DFT results

Compound	Space group	Case	Theory	Lattice constant a [Å]	Lattice constant c [Å]	Density [g/cm³]	Mean distance to the nearest neighbour [Å]	Shortest distance from F to its first shell of neighbours [Å]	Longest distance from F to its first shell of neighbours [Å]	measured
K₂NiF₄	#139	under biaxial strain of -1.2% in the (001) plane	DFT (PBEsol)	3.957	13.04	3.463	2.170	1.978	2.010	unstrained K2NiF4 (K2NiF4 type, I4/mmm): a = 4.01, c = 13.08 Å